Simulation summary

Q: What does PBEsol give for a neutral Ta vacancy in KTaO3 [Pm-3m] (40-atom cell)?
A: The net spin moment of the cell is 4.984 μB and the largest spin moment on one atom is 0.507 μB.

Q: What does PW91 give for a Pd-on-Li substitution (site 1 of 2) in rhombohedral Li$_{2}$TaNbO$_{6}$ [R3, No. 146] (on 1 of 8 sublattice sites)?
A: The net spin moment of the cell is 1 μB and the largest spin moment on one atom is 0.719 μB.

Task: estimate the revPBE result for a Te-on-I substitution in matlockite-type BaFI (on 1 of 8 sublattice sites).
Answer: net spin moment of the cell 1 μB and largest spin moment on one atom 0.743 μB

Task: estimate the rev-vdW-DF2 result for a neutral W vacancy in hexagonal WMoS$_{2}$Te$_{2}$ [P$\bar{6}$m2, No. 187] (24-atom simulation cell) (remark: doubtful: the moment doesn't fit the electron count, so bands are partly filled on this k-mesh).
Answer: net spin moment of the cell 1.043 μB and largest spin moment on one atom 0.125 μB

Task: estimate the PBE result for a Zn-on-Mn substitution (site 1 of 2) in monoclinic SrMn$_{2}$O$_{4}$ [C2/c, No. 15] (on 1 of 8 sublattice sites) (remark: doubtful: the moment doesn't fit the electron count, so bands are partly filled on this k-mesh).
Answer: net spin moment of the cell 3.819 μB and largest spin moment on one atom 2.917 μB

Q: What does LDA give for a neutral N vacancy (next to 1 Ge and 2 Si) in tetragonal GeSi$_{5}$N$_{8}$ [I$\bar{4}$, No. 82] (28-atom simulation cell)?
A: The net spin moment of the cell is 0.999 μB and the largest spin moment on one atom is 0.065 μB.

Task: estimate the PBEsol result for a Cl-on-O substitution (site 3 of 10) in monoclinic YScSiO$_{5}$ [C2, No. 5] (on 1 of 20 sublattice sites).
Answer: net spin moment of the cell 1 μB and largest spin moment on one atom 0.223 μB

Task: estimate the PBE result for a Cd-on-In substitution in rhombohedral InAlS$_{3}$ [R$\bar{3}$, No. 148] (12.5% Cd doping) (remark: doubtful: the moment doesn't fit the electron count, so bands are partly filled on this k-mesh).
Answer: net spin moment of the cell 0.782 μB and largest spin moment on one atom 0.046 μB